Simulation summary

SrPt<sub>4</sub>O<sub>8</sub> (R-3m) was studied in GGA-PBEsol (remark: without LO-TO splitting), where its maximum zone-center phonon frequency (no LO-TO splitting) equals 536 cm⁻¹. Sn<sub>3</sub>Pb<sub>3</sub>Si<sub>2</sub> (P3m1) ((0001) plane strained biaxially by +1%) was studied in LDA (remark: without LO-TO splitting), where its maximum zone-center phonon frequency (no LO-TO splitting) equals 414 cm⁻¹. Within r²SCAN, YInAl2N4 (I-4) (remark: without LO-TO splitting) is found to have a maximum zone-center phonon frequency (no LO-TO splitting) of 692 cm⁻¹. Within GGA-PBEsol, V<sub>4</sub>CoAg (P4/mmm) (remark: without LO-TO splitting) is found to have a maximum zone-center phonon frequency (no LO-TO splitting) of 308 cm⁻¹. NaCu<sub>2</sub>VSe<sub>4</sub> (P-42m) (same cell size and shape as AgCu<sub>2</sub>VSe<sub>4</sub>) was studied in BLYP (remark: without LO-TO splitting), where its maximum zone-center phonon frequency (no LO-TO splitting) equals 332 cm⁻¹. Within GGA-PBEsol, Sr<sub>3</sub>Zn<sub>3</sub>BiAs<sub>2</sub>H<sub>3</sub> (R3) (P = 2.5 GPa) (remark: without LO-TO splitting) is found to have a maximum zone-center phonon frequency (no LO-TO splitting) of 1258 cm⁻¹. Zr<sub>6</sub>IrPd (I4/mmm) was studied in GGA-PBEsol (remark: without LO-TO splitting), where its maximum zone-center phonon frequency (no LO-TO splitting) equals 211 cm⁻¹. CsLiGeF<sub>6</sub> (P312) ((0001) plane strained biaxially by -3%) was studied in GGA-PBEsol (remark: without LO-TO splitting), where its maximum zone-center phonon frequency (no LO-TO splitting) equals 596 cm⁻¹. Cd<sub>6</sub>S<sub>5</sub>Se (P3m1) was studied in PET-MAD-S 1.6 (machine-learned potential) (remark: without LO-TO splitting), where its maximum zone-center phonon frequency (no LO-TO splitting) equals 299 cm⁻¹. Within GGA-PBEsol, BiSbO<sub>3</sub> (Pna2<sub>1</sub>) (-3% [100] uniaxial strain) (remark: without LO-TO splitting) is found to have a maximum zone-center phonon frequency (no LO-TO splitting) of 636 cm⁻¹. Ti<sub>4</sub>RhPd (P4/mmm) ((001) plane strained biaxially by -1%) was studied in PET-OMat-S (machine-learned potential) (remark: without LO-TO splitting), where its maximum zone-center phonon frequency (no LO-TO splitting) equals 323 cm⁻¹. Within HSE, TiPdAu (I4mm) (remark: without LO-TO splitting) is found to have a maximum zone-center phonon frequency (no LO-TO splitting) of 217 cm⁻¹. Y<sub>3</sub>GaO<sub>6</sub> (Cmc2<sub>1</sub>) was studied in r²SCAN (remark: without LO-TO splitting), where its maximum zone-center phonon frequency (no LO-TO splitting) equals 676 cm⁻¹. Within HSE, SrMoF<sub>6</sub> (P312) ((11-20) plane strained biaxially by +0.8%) (remark: without LO-TO splitting) is found to have a maximum zone-center phonon frequency (no LO-TO splitting) of 620 cm⁻¹. Within GGA-PBEsol, CsRbAuBi (Ama2) (remark: without LO-TO splitting) is found to have a maximum zone-center phonon frequency (no LO-TO splitting) of 150 cm⁻¹. Within r²SCAN, In2Al2P3As (P-4m2) (+1.5% uniaxial strain along [110]) (remark: without LO-TO splitting) is found to have a maximum zone-center phonon frequency (no LO-TO splitting) of 416 cm⁻¹. β-Cu2HgI4 (I-42m) was studied in LDA (remark: without LO-TO splitting), where its maximum zone-center phonon frequency (no LO-TO splitting) equals 162 cm⁻¹. ZrCuIn (P6<sub>3</sub>/mmc) was studied in GGA-PBEsol (remark: without LO-TO splitting), where its maximum zone-center phonon frequency (no LO-TO splitting) equals 214 cm⁻¹. Mg2Al2S3Te2 (P-3m1) (at 4.5 GPa) was studied in LDA (remark: without LO-TO splitting), where its maximum zone-center phonon frequency (no LO-TO splitting) equals 593 cm⁻¹. LiCdAs (P63mc) was studied in PET-OMAD-S (machine-learned potential) (remark: without LO-TO splitting), where its maximum zone-center phonon frequency (no LO-TO splitting) equals 270 cm⁻¹. Within GGA-PBEsol, ScInGaAl (Pmmm) (remark: without LO-TO splitting) is found to have a maximum zone-center phonon frequency (no LO-TO splitting) of 284 cm⁻¹. Within GGA-PBEsol, RbFeF<sub>6</sub> (R-3m) (remark: without LO-TO splitting) is found to have a maximum zone-center phonon frequency (no LO-TO splitting) of 667 cm⁻¹. VW (Fd-3m) ((111) plane strained biaxially by +0.75%) was studied in r²SCAN (remark: without LO-TO splitting), where its maximum zone-center phonon frequency (no LO-TO splitting) equals 292 cm⁻¹. Within PET-MAD-S 1.6 (machine-learned potential), Li<sub>2</sub>Ga (Cmcm) (remark: without LO-TO splitting) is found to have a maximum zone-center phonon frequency (no LO-TO splitting) of 413 cm⁻¹.